DFT results

r2SCAN meta-GGA run on InZn₂Hf (#123) finished: unscreened free-electron (Drude) plasma energy = 5.11 eV, lowest unscreened intraband plasma energy over electric-field directions = 4.95 eV, energy of the lowest-lying plasmon = 13.56 eV, solar absorptance αs (opaque) = 46 %, daylight transmission at 10 nm thickness = 19 %, width of the photon-energy range with hyperbolic dispersion = 0.00 eV